First-principles data

Calculations on the band of the Ge-Cl stretch of Cl bonded to Ge (one mode per cell) at the reacting site after the step SiH2Cl2(g) → SiH2Cl* + Cl* (at neighbouring atoms of two dimers in one row (bare Ge and bare Ge)) on otherwise H-covered Si(001)-2×1 (2.4 nm² cell) with r2SCAN+rVV10 (remark: the product may have lower forms) yield a mean length of the bonds involved in the stretch of 2.190 Å and a Cartesian spring constant between the bonded atoms along the internuclear axis of 11.3 eV/Å².